Computed values

rhombohedral Sc₄RhPd₂Ag (R3̄m), (101̄0) slab, slab thickness = 6.7 Å by HISS => density of states within about 0.2 eV of the Fermi level 0.546 states/eV per atom
Hf5TaFe4 (P4/mmm), (110) surface, 8.8 Å film by DFT-HSE06 => density of states within about 0.2 eV of the Fermi level 0.528 states/eV per atom
tetragonal Ti₂Rh (I4/mmm) by r2SCAN+D3(BJ)-ATM => density of states within about 0.2 eV of the Fermi level 0.425 states/eV per atom, mean Fermi velocity 4.379 10⁵ m/s
tetragonal MgLaGa₂Al (I4̄m2), (100) slab, slab thickness = 8.6 Å by DFT-HSE06 => density of states within about 0.2 eV of the Fermi level 0.459 states/eV per atom
Mn3B4 (Immm) by DFT-HSE06 => density of states within about 0.2 eV of the Fermi level 0.194 states/eV per atom, spin polarisation near the Fermi level -5.04 %, largest spin moment on one atom 3.013 μB [experiment: ordered moment = 2.92 μB (powder, for Mn, Mn at 2(c) site, neutron diffraction)]
LaRhNiSi2 (I-4m2) by DFT-PBEsol => density of states within about 0.2 eV of the Fermi level 0.908 states/eV per atom
rhombohedral Hf₂InC (R3m), (112̄0) slab, slab thickness = 8.2 Å by HSE12s => density of states within about 0.2 eV of the Fermi level 0.502 states/eV per atom
Au₂InSn, (112̄0)-cut slab, ~8 Å thick, indexed on the ordered crystal's axes, outermost In replaced by Bi by MVS => density of states within about 0.2 eV of the Fermi level 0.401 states/eV per atom